Simulation summary

rhombohedral Cu4KP3 [R-3m, No. 166]; r2SCAN+D3(BJ)-ATM; DOS within ~0.2 eV of EF: 0.437 states/eV per atom
Ni5SiAs [P4/mmm], -0.5% uniaxial strain along [001]; HSE03; DOS within ~0.2 eV of EF: 0.443 states/eV per atom; strain energy: 0.113 meV per atom; uniaxial stress (tension positive): -0.517 GPa
LuCuGa [P63/mmc]; HISS+SOC; DOS within ~0.2 eV of EF: 0.328 states/eV per atom
tetragonal Ag3Lu2Ba [P4/mmm, No. 123]; PBEsol; DOS within ~0.2 eV of EF: 0.597 states/eV per atom; ħω_p (directional average): 4.579 eV; in-plane Drude plasma frequency: 5.210 eV; c-axis unscreened plasma energy: 2.933 eV; direction-averaged ρλ: 13.76 10⁻¹⁶ Ω m²; (ρλ)_ab: 11.09 10⁻¹⁶ Ω m²